| formula | space group | case | functional | remark | EA [eV] | lab value |
|---|---|---|---|---|---|---|
| N3Sr2Ta | C2/c | (001) face, 18.7-Å-thick slab | hybrid DFT (HSE06) | - | 1.80 | - |
| B2C2Mg | Pnnm | (001) face, 6.9-Å-thick slab | r2SCAN+D3(BJ) | - | 3.65 | - |
| IK2O6Y | Fm-3m | (110) face, 11.6-Å-thick slab | hybrid DFT (HSE06) | - | 3.03 | - |
| Al4InP3Sb2 | R3m | (11-20) face, 4.1-Å-thick slab | DFT (r2SCAN) | - | 3.61 | - |
| O3Rb | P21/c | (010) face, 11.3-Å-thick slab | DFT (r2SCAN) | - | 4.00 | - |
| pyrite NaO2 | - | (001) face, 10.9-Å-thick slab | DFT (r2SCAN) | - | 3.28 | - |
| GeHgRb2Se4 | I-4 | (100) face, 3.9-Å-thick slab | DFT-PBEsol | - | 3.76 | - |
| HgS | P42/mnm | (100) surface, 14.3 Å film | hybrid DFT (HSE06) | - | 4.97 | - |
| GaRhSe3 | P21/m | nanosheet, layer count 3 | HSE06+D3 | - | 4.43 | - |
| MgWO4 | C2/c | sheet, 2 layers | rev-vdW-DF2 | - | 4.74 | - |
| AuClRb2 | R-3m | (10-10) face, 5.4-Å-thick slab | hybrid DFT (HSE06) | - | 1.63 | - |
| AsGa | P42/mnm | (100) face, 10.4-Å-thick slab | DFT-PBEsol | - | 4.16 | AsGa (F-43m): electron affinity = 4 eV (single crystal, (100) face, photoemission yield spectroscopy) |
| AgF4Sc | P21/c | (010) face, 10.3-Å-thick slab | DFT (r2SCAN) | - | 3.95 | - |
| ordered PbSe0.5Te0.5 | P4/nmm | (110) face, 9.4-Å-thick slab | HSE12 | - | 3.49 | - |
| NbO5V | P21/m | (010) face, 9.2-Å-thick slab | DFT-PBEsol | - | 5.24 | - |
| MgO3Sn2 | Pmm2 | nanosheet, layer count 2 | rVV10 | doubtful | 2.26 | - |
| Ge2Sn | I41/amd | (001) face, H-passivated thin film, t = 13.5 Å | r2SCAN+D3(BJ)+SOC | - | 4.09 | - |
| PbSe2Sn | P4/nmm | (001) face, 12.1-Å-thick slab | DFT (LDA) | - | 3.76 | - |
| Al3As2GaSb2 | P3m1 | (11-20) face, 4.2-Å-thick slab | DFT (LDA) | - | 3.80 | - |
| Br6CdInTl | P312 | (11-20) face, 3.5-Å-thick slab | DFT (r2SCAN) | - | 3.39 | - |
| Cl5Cs2NbSe | I4mm | (100) face, 3.6-Å-thick slab | DFT (LDA) | - | 4.46 | - |
| FSe2SrY | P4/nmm | (100) face, 6.1-Å-thick slab | HISS | - | 4.85 | - |
| Cd2MgS2Te | P3m1 | (11-20) face, 10.6-Å-thick slab | DFT-PBEsol | - | 4.03 | - |
| Se10Sn2Ti2Zr | C2/m | nanosheet, layer count 2 | rVV10 | - | 5.62 | - |
| CsLiPbSe2 | C2/m | (110) face, 8.6-Å-thick slab | r2SCAN+rVV10 | - | 1.73 | - |
| ordered WSe0.5Te1.5 | P2/m | nanosheet, thickness 1 layer | DFT (LDA) | doubtful | 4.04 | - |
| ordered Hg0.5Zn0.5O | R-3m | (11-20) face, 9.6-Å-thick slab | DFT (LDA) | - | 4.90 | - |
| ordered CdS0.75Te0.25 | Cm | (010) face, 10.6-Å-thick slab | vdW-DF3-opt1 | - | 4.49 | - |
| Ga4In2SeTe5 | Cm | nanosheet, layer count 2 | HISS | doubtful | 3.41 | - |
| ClF2NaSn | P21/m | (110) face, 10.0-Å-thick slab | HISS | - | 1.82 | - |
| CdFrI3 | C2/m | (110) face, 17.4-Å-thick slab | DFT (r2SCAN) | - | 2.80 | - |
| Zn5SSe3Te | R3m | (11-20) surface, 8.0 Å film | DFT (r2SCAN) | - | 3.48 | - |